{"formula": "PtGe3Ni2Si3", "sg": "Amm2", "case": "at 16 GPa", "xc": "BLYP", "remark": "doubtful", "near-Fermi-level density of states (DOS, window half-width ≈ 0.2 eV) [states/eV per atom]": 0.357}
{"formula": "Sc2InAuSe4", "sg": "P2/m", "xc": "SG4", "near-Fermi-level density of states (DOS, window half-width ≈ 0.2 eV) [states/eV per atom]": 0.143}